First-principles data

| crystal | symmetry | functional | result | measured |
|---|---|---|---|---|
| tetragonal CdPd2La2 | P4/mbm | r2SCAN | density 8.11 g/cm³; D(EF) 0.606 per eV per atom | - |
| trigonal AlZnLiF6 | P-31c | PBE | density 3.74 g/cm³; formation energy ΔEcp relative to the most competing phases 12 meV/atom; energy of cohesion 4.44 eV atom⁻¹ | - |
| YTe | Cmcm | PBE | density 5.32 g/cm³; formation energy ΔEcp relative to the most competing phases 87 meV/atom; energy of cohesion 4.57 eV atom⁻¹; D(EF) 0.57 per eV per atom | - |
| tetragonal FeYI | P4/nmm | r²SCAN+rVV10 | density 5.76 g/cm³; formation energy ΔEcp relative to the most competing phases 285 meV/atom; energy of cohesion 4.06 eV atom⁻¹; D(EF) 0.35 per eV per atom | - |
| orthorhombic PbCdNa2 | Cmcm | r2SCAN | density 5.23 g/cm³; formation energy ΔEcp relative to the most competing phases 21 meV/atom; energy of cohesion 1.73 eV atom⁻¹; D(EF) 0.181 per eV per atom | - |
| BeF2 | Fd-3m | r2SCAN | density 1.73 g/cm³; energy of cohesion 5.33 eV atom⁻¹ | cohesive energy 5.195 eV per atom (β-cristobalite); BeF2 (amorphous, glass): density 1.982 g/cm³ |
| orthorhombic Cu2K2CsCl7 | Ccce | r²SCAN+rVV10 | density 3.18 g/cm³; formation energy ΔEcp relative to the most competing phases 5 meV/atom; energy of cohesion 3.26 eV atom⁻¹ | - |
| hexagonal Co3TaB2 | P6/mmm | PBE | density 10.63 g/cm³; formation energy ΔEcp relative to the most competing phases 31 meV/atom; energy of cohesion 6.38 eV atom⁻¹; D(EF) 0.50 per eV per atom | - |
| BaIn3S5Cl | P1 | r²SCAN+rVV10 | density 4.27 g/cm³; energy of cohesion 3.87 eV atom⁻¹ | - |
| cubic lanthanum monofluoride | Fm-3m | PBE | density 6.94 g/cm³; formation energy ΔEcp relative to the most competing phases 391 meV/atom; energy of cohesion 5.06 eV atom⁻¹; D(EF) 0.45 per eV per atom | - |
| tetragonal GaNbSb | P4/nmm | r2SCAN | density 8.16 g/cm³; energy of cohesion 4.25 eV atom⁻¹; D(EF) 0.436 per eV per atom | - |
| Th(PO4)F | Pnma | r2SCAN | density 5.65 g/cm³; energy of cohesion 6.52 eV atom⁻¹ | - |
| hexagonal CoY | P6_3/mmc | r2SCAN | density 6.03 g/cm³; formation energy ΔEcp relative to the most competing phases 209 meV/atom; energy of cohesion 4.33 eV atom⁻¹; D(EF) 1.40 per eV per atom | - |
| cubic chromium tribromide | Pm-3m | r²SCAN+U | density 3.74 g/cm³; D(EF) 0.593 per eV per atom | CrBr3 (hexagonal, R-3): density 4.68 g/cm³ (298 K) |
| La2NiMnO6 | I4/m | PBE | density 6.91 g/cm³; formation energy ΔEcp relative to the most competing phases 9 meV/atom; energy of cohesion 6.03 eV atom⁻¹ | - |
| triclinic Mo3Si2O13 | P1 | r2SCAN | density 3.57 g/cm³; formation energy ΔEcp relative to the most competing phases 94 meV/atom; energy of cohesion 5.80 eV atom⁻¹ | - |
| antiperovskite PdCo3N | - | r2SCAN | density 9.06 g/cm³; formation energy ΔEcp relative to the most competing phases -8 meV/atom; energy of cohesion 4.63 eV atom⁻¹; D(EF) 0.77 per eV per atom | - |
| cubic RhCoVSi | F-43m | r2SCAN | density 8.09 g/cm³; formation energy ΔEcp relative to the most competing phases 71 meV/atom; energy of cohesion 5.39 eV atom⁻¹; D(EF) 0.53 per eV per atom | - |
| orthorhombic AlFeO3 | - | r²SCAN+U | density 4.39 g/cm³; formation energy ΔEcp relative to the most competing phases 21 meV/atom | - |
| LaSb | P63/mmc | PBE | density 5.95 g/cm³; formation energy ΔEcp relative to the most competing phases 148 meV/atom; energy of cohesion 4.59 eV atom⁻¹; D(EF) 0.11 per eV per atom | LaSb (Fm-3m): cohesive energy 913 kJ/mol (heats of formation) |
| cubic Th4C3 | Pm-3m | r2SCAN | density 10.64 g/cm³; formation energy ΔEcp relative to the most competing phases 66 meV/atom; energy of cohesion 6.97 eV atom⁻¹; D(EF) 0.64 per eV per atom | - |
| monoclinic RhSr2SbO6 | P2_1/c | PBE | density 6.32 g/cm³; formation energy ΔEcp relative to the most competing phases 47 meV/atom; energy of cohesion 4.90 eV atom⁻¹ | - |
| ZnV2O4 | I41/a | r²SCAN+U | density 5.16 g/cm³; formation energy ΔEcp relative to the most competing phases -50 meV/atom | ZnV2O4 (spinel, Fd-3m): density 5.17 g/cm³ (X-ray density) |
| kermesite (antimony oxysulfide) | - | PBE | density 4.39 g/cm³; formation energy ΔEcp relative to the most competing phases 3 meV/atom; energy of cohesion 3.53 eV atom⁻¹ | density 4.6 g/cm³ (kermesite) |
| hexagonal BiAgBa | P6_3/mmc | r²SCAN+rVV10 | density 7.69 g/cm³; formation energy ΔEcp relative to the most competing phases -53 meV/atom; energy of cohesion 3.44 eV atom⁻¹; D(EF) 0.00 per eV per atom | - |
| NaCuFeF6 | C2 | r2SCAN | density 3.70 g/cm³; energy of cohesion 4.09 eV atom⁻¹ | - |
| monoclinic Mn3O6H2 | Cm | r²SCAN+U | density 4.55 g/cm³; formation energy ΔEcp relative to the most competing phases 6 meV/atom | - |
| baryte (barium sulfate) | - | r2SCAN | density 4.45 g/cm³; formation energy ΔEcp relative to the most competing phases -157 meV/atom; energy of cohesion 5.18 eV atom⁻¹ | density 4.5 g/cm³ (rhombic), cohesive energy 2929 kJ/mol (298.15 K, enthalpy of atomisation at 298 K) |
| tetragonal IrCoThSi2 | P4/nmm | r2SCAN | density 10.79 g/cm³; formation energy ΔEcp relative to the most competing phases 45 meV/atom; energy of cohesion 6.33 eV atom⁻¹; D(EF) 0.57 per eV per atom | - |
| tetragonal lithium iron(III) oxide | P4/mmm | r²SCAN+U | density 4.57 g/cm³ | LiFeO2 (cubic, Fm-3m): density 4.368 g/cm³ (single crystal) |
| monoclinic TlBSe3 | Cc | r²SCAN+rVV10 | density 6.25 g/cm³; formation energy ΔEcp relative to the most competing phases -2 meV/atom; energy of cohesion 3.64 eV atom⁻¹ | - |
| monoclinic CaNiSe2O6 | C2/c | r²SCAN+U | density 3.70 g/cm³ | - |